{"formula": "Al2SnWO8", "sg": "Cm", "case": "neutral Al interstitial, 36-atom cell", "xc": "DFT-PBEsol", "remark": "doubtful", "total magnetization of the cell [μ_B]": 1, "largest single-site spin moment (m_max) [μ_B]": 0.216}
{"formula": "Ga₆ScLa", "sg": "No. 123", "case": "Ge_{Ga} center (next to 8 Ga, 2 La and 2 Sc), 1 of 24 replaced", "xc": "r2SCAN+rVV10", "electronic DOS in a window of about ±0.4 eV centered on the Fermi energy [states/eV per atom]": 0.406}
{"formula": "Al₃In₄P₄As₃", "sg": "No. 8", "case": "Sb_{P} center (site 3 of 4), 1 of 12 replaced", "xc": "DFT (LDA)", "remark": "doubtful: it includes the strain energy of another functional's geometry", "substitution energy E_sub [eV]": 0.89}
{"formula": "Ni₂LiP₂", "sg": "No. 139", "case": "Mg_{Li} center, 1 of 5 replaced", "xc": "WC", "electronic DOS in a window of about ±0.4 eV centered on the Fermi energy [states/eV per atom]": 0.501}
{"formula": "barium thioaluminate", "case": "(100) film, around 8 Å in thickness, indices relative to the ordered structure's axes, outermost S exchanged for Te", "xc": "DFT-PBEsol", "mean NN distance [Å]": 2.491, "geometric thickness (center to center of the outermost atoms) [Å]": 7.529, "nearest-neighbor distance between a substituted site and the rest of the film [Å]": 2.590}
{"formula": "Ru₂VNb", "sg": "No. 123", "case": "(1 1 0) surface, 6.2 Å thin film", "xc": "HISS", "electronic DOS in a window of about ±0.2 eV centered on the Fermi energy [states/eV per atom]": 0.520}
{"formula": "sodium hexafluorobismuthate", "sg": "No. 148", "case": "Ba_{Na} center, 1 of 4 replaced", "xc": "PBEsol+D3(BJ)", "remark": "doubtful", "total magnetization of the cell [μ_B]": 0.001, "largest single-site spin moment (m_max) [μ_B]": 0.000}
{"formula": "inverse trirutile Cr₂TeO₆", "case": "(0 0 1) surface, 13.7 Å thin film", "xc": "HSE03", "remark": "doubtful: the cell's symmetry or starting geometry may have kept it from a lower structure", "net magnetization [μB per atom]": 0.52}